Computed values

According to PBEsol on HSE06 geometries, a tantalum atom occupying a gallium lattice site in GaAs (charge +1, spin 1/2, about D2d symmetry, nucleus: As with 3 Ga at 2.48 to 2.50 Å and 1 Ta at 2.50 Å, 2.5 Å from the atom with the most spin, mean of 4 alike) (remark: the isotropic part lacks core polarization; in a test radical the isotropic part was over 25% off the all-electron value) has an A_iso(⁷⁵As) of -33.3 MHz and an axial component T of the As-75 hyperfine tensor (A∥ = a_iso + 2T) of -2.59 MHz.